Simulation summary

Task: estimate the HSE06 with spin–orbit coupling result for holes in monoclinic YNbO4.
Answer: S (600 K, doping 1e+18 cm⁻³) 731 μV K⁻¹, S (600 K, doping 1e+19 cm⁻³) 533 μV K⁻¹, S (600 K, doping 1e+20 cm⁻³) 338 μV K⁻¹ and S (600 K, doping 1e+21 cm⁻³) 168 μV K⁻¹